When the reaction [C2H3O2]* + MoO2Cl2 → Cl* + [C2H3O2]MoO2Cl at a full inhibitor layer of acetic acid (bound by AcOH + OH* → C2H3O2* + H2O; 3.4 per nm²), less one molecule per cell, on amorphous SiO₂ with 4.1 OH/nm² (1.45 nm² supercell, gas pressure 10 Pa) is calculated with transition-state theory on rev-vdW-DF2//r2SCAN+rVV10 (remark: not checked against measurements; one patch of a glass that a learned potential made; the slab has a lower form; with estimated vibrations), the log10 of the net rate per site in s⁻¹, ignoring competing reactions (250 °C) is -8.5, the log10 of the net rate per site in s⁻¹, ignoring competing reactions (400 °C) is -6.7 and the log10 of the net rate per site in s⁻¹, ignoring competing reactions (550 °C) is -5.6.
When the reaction [C6H6N]* + W(CO)6 → [C6H6N]W(CO)5* + CO at a full inhibitor layer of aniline (bound by aniline + OH* → C6H6N* + H2O; 4.5 per nm²), less one molecule per cell, on amorphous Al₂O₃ with 7.2 OH/nm² (1.11 nm² supercell, gas pressure 10 Pa) is calculated with transition-state theory on r2SCAN+rVV10 (remark: not checked against measurements; one patch of a glass that a learned potential made; the slab has a lower form; with estimated vibrations), the log10 of the net rate per site in s⁻¹, ignoring competing reactions (150 °C) is -17.5, the log10 of the net rate per site in s⁻¹, ignoring competing reactions (250 °C) is -14.3 and the log10 of the net rate per site in s⁻¹, ignoring competing reactions (350 °C) is -12.1.
When the reaction [C5H14NSi]* + Zr(NMe2)4 → NMe2* + [C5H14NSi]Zr(NMe2)3* (Zr(NMe2)4 = tetrakis(dimethylamido)zirconium) at a full inhibitor layer of (dimethylamino)trimethylsilane (bound by SiMe3(NMe2) → SiC5H14N* + ½ H2; 2.0 per nm²) on bare tungsten(110) (1.48 nm² supercell, gas pressure 10 Pa) is calculated with transition-state theory on rev-vdW-DF2//r2SCAN+rVV10 (remark: not checked against measurements; the product can fall back, so it assumes a further step that takes 1 s; with estimated vibrations), the log10 of the net rate per site in s⁻¹, ignoring competing reactions (150 °C) is -26.3, the log10 of the net rate per site in s⁻¹, ignoring competing reactions (250 °C) is -23.0 and the log10 of the net rate per site in s⁻¹, ignoring competing reactions (350 °C) is -22.3.
When the reaction Hf(NMe2)4 → Hf(NMe2)3* + NMe2* (Hf(NMe2)4 = tetrakis(dimethylamido)hafnium) at a full inhibitor layer of thiophene (bound by thiophene → C4H3S* + ½ H2; 4.7 per nm²), less one molecule per cell, on bare copper(111) (1.48 nm² supercell, gas pressure 10 Pa) is calculated with transition-state theory on optB88-vdW//r2SCAN+rVV10 (remark: not checked against measurements; a surface atom is drawn up, over an unknown barrier; an unconfirmed saddle; the inhibitors move aside, over an unknown barrier; the product can fall back, so it assumes a further step that takes 1 s; with estimated vibrations), the log10 of the net rate per site in s⁻¹, ignoring competing reactions (150 °C) is -28.1, the log10 of the net rate per site in s⁻¹, ignoring competing reactions (250 °C) is -26.3 and the log10 of the net rate per site in s⁻¹, ignoring competing reactions (350 °C) is -25.0.
When the reaction MoO2Br2 → MoO2Br* + Br* on amorphous HfO₂ with 6.7 OH/nm² (1.19 nm² supercell, gas pressure 10 Pa) is calculated with transition-state theory on rev-vdW-DF2//r2SCAN+rVV10 (remark: this method missed its lab check on sticking probabilities; a lower path may exist; one patch of a glass that a learned potential made; other bonds change too; the product can fall back, so it assumes a further step that takes 1 s; the saddle may be that of another motion; with estimated vibrations), the log10 of the net rate per site in s⁻¹, ignoring competing reactions (150 °C) is -1.7, the log10 of the net rate per site in s⁻¹, ignoring competing reactions (250 °C) is -1.8, the log10 of the net rate per site in s⁻¹, ignoring competing reactions (350 °C) is -3.6 and the log10 of the net rate per site in s⁻¹, ignoring competing reactions (450 °C) is -5.0.
When the reaction C5H13O2Si* + H2 → C5H14O2Si + H* at a full inhibitor layer of trimethoxy(propyl)silane (bound by Si(nPr)(OMe)3 + H* → SiC5H13O2* + CH4O; 1.6 per nm²) on amorphous Ta₂O₅ with 4.7 OH/nm² (1.27 nm² supercell, gas pressure 10 Pa) is calculated with transition-state theory on rev-vdW-DF2//r2SCAN+rVV10 (remark: r2SCAN+rVV10 missed its lab check on layers' densities and losses; one patch of a glass that a learned potential made; the loss may only thin the layer; the slab has a lower form), the log10 of the net rate per site in s⁻¹, ignoring competing reactions (150 °C) is -24.4, the log10 of the net rate per site in s⁻¹, ignoring competing reactions (250 °C) is -19.2, the log10 of the net rate per site in s⁻¹, ignoring competing reactions (350 °C) is -15.7 and the log10 of the net rate per site in s⁻¹, ignoring competing reactions (450 °C) is -13.2.
When the reaction O-H* + Hf(MeCp)2Me(OMe) → O-Hf(MeCp)2Me* + MeOH (Hf(MeCp)2Me(OMe) = methoxo(methyl)bis(methylcyclopentadienyl)hafnium) on β-Si₃N₄(0001) with 6.0 × 10¹⁴ cm⁻² OH and 6.0 × 10¹⁴ cm⁻² NH (1.50 nm² supercell, gas pressure 10 Pa) is calculated with transition-state theory on ωB97M-V//r2SCAN+rVV10 (remark: r2SCAN+rVV10 missed its lab check on sticking probabilities; the slab has a lower form), the log10 of the net rate per site in s⁻¹, ignoring competing reactions (150 °C) is -0.8, the log10 of the net rate per site in s⁻¹, ignoring competing reactions (250 °C) is -1.6, the log10 of the net rate per site in s⁻¹, ignoring competing reactions (350 °C) is -2.1 and the log10 of the net rate per site in s⁻¹, ignoring competing reactions (450 °C) is -2.5.
When the reaction HfCl4 → HfCl3* + Cl* at a full inhibitor layer of aniline (bound by aniline → C6H6N* + ½ H2; 2.6 per nm²) on bare Mo(110) (1.54 nm² cell, gas at 10 Pa) is calculated with transition-state theory on optB88-vdW//r2SCAN+rVV10 (remark: not checked against measurements; an unconfirmed saddle; the inhibitors move aside, over an unknown barrier; the product can fall back, so it assumes a further step that takes 1 s; with estimated vibrations), the log10 of the net rate per site in s⁻¹, ignoring competing reactions (150 °C) is -6.7, the log10 of the net rate per site in s⁻¹, ignoring competing reactions (250 °C) is -8.0 and the log10 of the net rate per site in s⁻¹, ignoring competing reactions (350 °C) is -8.8.
When the reaction [C4H9S]* + Ru(tmm)(CO)3 → [C4H9S]Ru(tmm)(CO)2* + CO (Ru(tmm)(CO)3 = tricarbonyl(trimethylenemethane)ruthenium) at a full inhibitor layer of butanethiol (bound by BuSH + OH* → C4H9S* + H2O; 5.6 per nm²), less one molecule per cell, on Cu2O(100) with 5.6 bridging OH per nm² (a model of copper's native oxide) (1.43 nm² cell, gas at 10 Pa) is calculated with transition-state theory on rev-vdW-DF2//r2SCAN+rVV10 (remark: not checked against measurements; from a constrained structure, not a true saddle; the final products' energy is unknown; with estimated vibrations), the log10 of the net rate per site in s⁻¹, ignoring competing reactions (150 °C) is -48.3, the log10 of the net rate per site in s⁻¹, ignoring competing reactions (250 °C) is -39.3 and the log10 of the net rate per site in s⁻¹, ignoring competing reactions (350 °C) is -33.2.
We ran transition-state theory on optB88-vdW//r2SCAN+rVV10 on the reaction MoF6 → MoF6* (between the inhibitors) at a full inhibitor layer of ethanol (bound by EtOH → C2H5O* + ½ H2; 6.7 per nm²) on clean TiN(100) surface (1.78 nm² supercell, gas pressure 10 Pa) (remark: not checked against measurements; each molecule is taken to wait as the bound ion; from a constrained structure, not a true saddle; its electronic state is in doubt; the adsorbed precursor is ionized, so this holds only at about one per cell; the product can fall back, so it assumes a further step that takes 1 s; the top may be a constrained point on the way into the layer; with estimated vibrations) and found that its log10 of the net rate per site in s⁻¹, ignoring competing reactions (250 °C) is 0.4, its log10 of the net rate per site in s⁻¹, ignoring competing reactions (400 °C) is -0.6 and its log10 of the net rate per site in s⁻¹, ignoring competing reactions (550 °C) is -2.9.
We ran transition-state theory on r2SCAN+rVV10 on the reaction BuCHCH2 → C6H11* + H* (by C-H scission; BuCHCH2 = 1-hexene) on bare Ru(0001) (1.01 nm² cell, gas at 10 Pa) (remark: this method missed its lab check on sticking probabilities; assumes that the H is carried off) and found that its log10 of the net rate per site in s⁻¹, ignoring competing reactions (150 °C) is 4.4, its log10 of the net rate per site in s⁻¹, ignoring competing reactions (250 °C) is 4.4, its log10 of the net rate per site in s⁻¹, ignoring competing reactions (350 °C) is 4.4 and its log10 of the net rate per site in s⁻¹, ignoring competing reactions (450 °C) is 4.3.
When the reaction C5H7O2* + H2O → Hacac + OH* at a full inhibitor layer of acetylacetone (enol) (bound by Hacac + OH* → C5H7O2* + H2O; 2.0 per nm²) on amorphous TiO₂ with 4.1 OH/nm² (1.46 nm² supercell, gas pressure 10 Pa) is calculated with transition-state theory on ωB97M-V//r2SCAN+rVV10 (remark: r2SCAN+rVV10 missed its lab check on layers' densities and losses; one patch of a glass that a learned potential made; the loss may only thin the layer), the log10 of the net rate per site in s⁻¹, ignoring competing reactions (150 °C) is -3.1, the log10 of the net rate per site in s⁻¹, ignoring competing reactions (250 °C) is -1.3, the log10 of the net rate per site in s⁻¹, ignoring competing reactions (350 °C) is -0.4 and the log10 of the net rate per site in s⁻¹, ignoring competing reactions (450 °C) is -0.1.
We ran transition-state theory on r2SCAN+rVV10 on the reaction Hf(NMe2)4 → C8H23HfN4* + H* (by C-H scission; Hf(NMe2)4 = tetrakis(dimethylamido)hafnium) at a full inhibitor layer of butanethiol (bound by BuSH → C4H9S* + ½ H2; 6.1 per nm²) on bare cobalt(0001) (1.47 nm² supercell, gas pressure 10 Pa) (remark: not checked against measurements; a surface atom is drawn up, over an unknown barrier; from a constrained structure, not a true saddle; the final products' energy is unknown; with estimated vibrations) and found that its log10 of the net rate per site in s⁻¹, ignoring competing reactions (150 °C) is -59.0, its log10 of the net rate per site in s⁻¹, ignoring competing reactions (250 °C) is -48.7 and its log10 of the net rate per site in s⁻¹, ignoring competing reactions (350 °C) is -41.8.
When the reaction [C5H14NSi]* + Hf(NMe2)4 → NMe2* + [C5H14NSi]Hf(NMe2)3* (Hf(NMe2)4 = tetrakis(dimethylamido)hafnium) at a full inhibitor layer of (dimethylamino)trimethylsilane (bound by SiMe3(NMe2) → SiC5H14N* + ½ H2; 1.8 per nm²) on bare platinum(111) (1.67 nm² supercell, gas pressure 10 Pa) is calculated with transition-state theory on rev-vdW-DF2//r2SCAN+rVV10 (remark: not checked against measurements; the product can fall back, so it assumes a further step that takes 1 s; with estimated vibrations), the log10 of the net rate per site in s⁻¹, ignoring competing reactions (150 °C) is -24.2, the log10 of the net rate per site in s⁻¹, ignoring competing reactions (250 °C) is -23.1 and the log10 of the net rate per site in s⁻¹, ignoring competing reactions (350 °C) is -22.3.
When the reaction Si-H* + SiH3(NSi2H6) → Si-SiH3* + disilazane on Si(100)-(2×1), with one H on each dimer atom (1.18 nm² cell, gas at 10 Pa) is calculated with transition-state theory on rev-vdW-DF2//r2SCAN+rVV10 (remark: this method missed its lab check on sticking probabilities), the log10 of the net rate per site in s⁻¹, ignoring competing reactions (150 °C) is -15.6, the log10 of the net rate per site in s⁻¹, ignoring competing reactions (250 °C) is -12.8, the log10 of the net rate per site in s⁻¹, ignoring competing reactions (350 °C) is -10.9 and the log10 of the net rate per site in s⁻¹, ignoring competing reactions (450 °C) is -9.5.